With HSE06 on r²SCAN geometries, we obtain for an H atom (of a hydroxyl; nearest O at 0.969 and 2.05 Å; its O has Zn at 2.03 Å (which has 4 O), In at 2.23 Å (5 O), In at 2.24 Å (6 O)) at interstitial H (charge +1; as a hydroxyl; nearest metals Zn at 2.3 Å, In at 2.4 Å, In at 2.6 Å, In at 2.7 Å and In at 3.5 Å) in amorphous oxide with a metal composition of In:Ga:Zn = 3:2:1 (remark: such values missed their lab check, which had only other elements; a learned potential made the glass) a ²H NMR quadrupolar coupling parameter C_Q of 0.287 MHz and an asymmetry parameter of the nuclear quadrupole interaction of 0.02.

Calculations on an H atom (neighbours Ga at 1.51 Å (which has 3 O); nearest O at 2.10 and 2.59 Å) at an O vacancy with one H 3.4 Å away (charge +1; as H on metal; the missing O was bonded to 1 In and 3 Ga; the metals nearest to the vacant site are Ga at 1.8 Å, Ga at 2.0 Å, Ga at 2.2 Å, In at 2.7 Å and Ga at 3.3 Å) in amorphous In-Ga oxide (In:Ga = 1:2) with HSE06 on r²SCAN geometries (remark: such values missed their lab check, which had only other elements; a learned potential made the glass) yield a ²H NMR quadrupolar coupling parameter C_Q of 0.090 MHz and an asymmetry parameter of the nuclear quadrupole interaction of 0.05.

Calculations on an H atom (of a hydroxyl; nearest O at 1.004 and 1.60 Å; its O has In at 2.24 Å (which has 6 O), In at 2.28 Å (5 O), In at 2.33 Å (6 O)) at interstitial H (charge +1; as a hydroxyl; nearest metals In at 2.6 Å, In at 2.6 Å, In at 2.6 Å, In at 2.8 Å and In at 3.2 Å) in indium gallium oxide (amorphous, 3 In per 1 Ga) with HSE06 on r²SCAN geometries (remark: such values missed their lab check, which had only other elements; a learned potential made the glass; includes a lasting rearrangement of the glass) yield a ²H NMR quadrupolar coupling parameter C_Q of 0.181 MHz and an asymmetry parameter of the nuclear quadrupole interaction of 0.03.

Calculations on an H atom (neighbours Zn at 1.62 Å (which has 3 O), In at 2.00 Å (5 O); nearest O at 2.52 and 2.53 Å) at an O vacancy with one H 3.9 Å away (charge -1; as H on metal; the missing O was bonded to 2 In and 1 Zn; the metals nearest to the vacant site are Ga at 1.1 Å, Zn at 1.8 Å, Zn at 2.0 Å, In at 3.3 Å and Zn at 3.4 Å) in amorphous oxide with a metal composition of In:Ga:Zn = 3:1:1 with HSE06 on r²SCAN geometries (remark: such values missed their lab check, which had only other elements; a learned potential made the glass; it may ionize in a larger cell; metals trap two of the electrons, and in HSE06 such forms are almost never as stable as charge +1) yield a ²H NMR quadrupolar coupling parameter C_Q of 0.057 MHz and an asymmetry parameter of the nuclear quadrupole interaction of 0.40.

Calculations on an H atom (of a hydroxyl; nearest O at 0.988 and 1.75 Å; its O has In at 2.21 Å (which has 5 O), In at 2.30 Å (5 O), In at 2.37 Å (6 O)) at interstitial H (charge -1; as a hydroxyl; nearest metals In at 2.3 Å, In at 2.6 Å, In at 2.7 Å, In at 2.9 Å and In at 3.0 Å) in amorphous In2O3 with r²SCAN (remark: such values missed their lab check, which had only other elements; a learned potential made the glass; metals trap two of the electrons, and in HSE06 such forms are almost never as stable as charge +1; includes a lasting rearrangement of the glass) yield a ²H NMR quadrupolar coupling parameter C_Q of 0.219 MHz and an asymmetry parameter of the nuclear quadrupole interaction of 0.07.

With r²SCAN, we obtain for an H atom (neighbours Ga at 1.51 Å (which has 3 O); nearest O at 2.25 and 2.46 Å) at interstitial H (charge -1; as H on metal; nearest metals Ga at 1.5 Å, Ga at 2.4 Å, Ga at 3.1 Å, Ga at 3.2 Å and Ga at 3.3 Å) in amorphous Ga2O3 (a-Ga2O3) (remark: such values missed their lab check, which had only other elements; a learned potential made the glass; usually not the lowest form at this charge) a ²H NMR quadrupolar coupling parameter C_Q of 0.099 MHz and an asymmetry parameter of the nuclear quadrupole interaction of 0.02.

Calculations on an H atom (neighbours Ga at 1.53 Å (which has 3 O); nearest O at 2.55 and 2.57 Å) at interstitial H (charge -1; as H on metal; nearest metals Ga at 1.5 Å, Ga at 2.4 Å, Ga at 2.8 Å, Ga at 3.1 Å and Ga at 3.3 Å) in amorphous oxide with a metal composition of In:Ga:Zn = 2:3:1 with LAK on r²SCAN geometries (remark: such values missed their lab check, which had only other elements; a learned potential made the glass; usually not the lowest form at this charge; includes a lasting rearrangement of the glass) yield a ²H NMR quadrupolar coupling parameter C_Q of 0.087 MHz and an asymmetry parameter of the nuclear quadrupole interaction of 0.11.

Calculations on an H atom (of a hydroxyl; nearest O at 0.986 and 1.61 Å; its O has Zn at 1.88 Å (which has 4 O), Zn at 1.98 Å (4 O)) at interstitial H (charge -1; as a hydroxyl; nearest metals Zn at 2.2 Å, Zn at 2.4 Å, Ga at 2.5 Å, Ga at 3.0 Å and Ga at 3.0 Å) in amorphous Ga-Zn oxide (Ga:Zn = 1:1) with HSE06 on r²SCAN geometries (remark: such values missed their lab check, which had only other elements; a learned potential made the glass; metals trap two of the electrons; includes a lasting rearrangement of the glass) yield a ²H NMR quadrupolar coupling parameter C_Q of 0.220 MHz and an asymmetry parameter of the nuclear quadrupole interaction of 0.09.

Calculations on an H atom (neighbours Ga at 1.66 Å (which has 3 O), Ga at 1.83 Å (4 O); nearest O at 2.77 and 2.79 Å) at an O vacancy holding one H (charge +1; as H on metal; the missing O was bonded to 3 Ga; nearest metals Ga at 1.8 Å, Ga at 1.9 Å, Ga at 2.9 Å, Ga at 3.5 Å and Zn at 3.5 Å) in gallium zinc oxide (amorphous, 2 Ga per 1 Zn) with r²SCAN (remark: such values missed their lab check, which had only other elements; a learned potential made the glass) yield a ²H NMR quadrupolar coupling parameter C_Q of 0.068 MHz and an asymmetry parameter of the nuclear quadrupole interaction of 0.32.

With r²SCAN, we obtain for an H atom (neighbours Zn at 1.68 Å (which has 3 O), Zn at 1.76 Å (3 O), In at 1.97 Å (3 O); nearest O at 2.74 and 2.74 Å) at an O vacancy with two H 4.3 Å away (charge 0; as two H on metals; the missing O was bonded to 4 In; the metals nearest to the vacant site are In at 2.2 Å, In at 2.7 Å, In at 2.7 Å, In at 2.9 Å and Zn at 3.0 Å) in indium zinc oxide (amorphous, 1 In per 2 Zn) (remark: such values missed their lab check, which had only other elements; a learned potential made the glass; includes a lasting rearrangement of the glass) a ²H NMR quadrupolar coupling parameter C_Q of -0.053 MHz and an asymmetry parameter of the nuclear quadrupole interaction of 0.14.